First-principles data

r²SCAN+rVV10 predicts that the etch step (*O)3SiCl + HF(g) → (*O)3SiF + HCl(g) (HF replacing Cl) on α-cristobalite SiO$_2$(101) slab terminated with Cl at an areal density of 4.9 nm⁻² (1.63 nm² surface cell) has a Si-F distance at the transition state (a bond that the reaction forms) of 1.88 Å, a Cl-H distance at the transition state (a bond that the reaction forms) of 1.61 Å, a scissile F–H bond length in the transition structure of 1.09 Å, a scissile Si–Cl bond length in the transition structure of 2.34 Å and a lower-bound value of the transition structure's imaginary frequency of 339 1/cm.

r²SCAN+rVV10 predicts that the etch step (*O)(*Si)(*SiH)SiF + HF(g) + H2O(g) → (*O)(*Si)SiF2 + *SiH2 + H2O(g) (HF breaking the Si-Si dimer bond, with H2O as the proton's relay; O inserted in one of its back bonds) on Si(100)-(2×1):H with one H on each dimer atom (1.18 nm² surface cell) has a silicon-fluorine distance in the transition-state geometry, for the bond that forms of 1.70 Å, an oxygen-hydrogen distance in the transition-state geometry, for the bond that forms of 1.03 Å, a silicon-hydrogen distance in the transition-state geometry, for the bond that forms of 2.29 Å, a F-H separation at the saddle point (bond broken in the reaction) of 1.46 Å, an O-H separation at the saddle point (bond broken in the reaction) of 1.04 Å and a Si···Si separation in the transition state, a bond that is broken of 2.88 Å.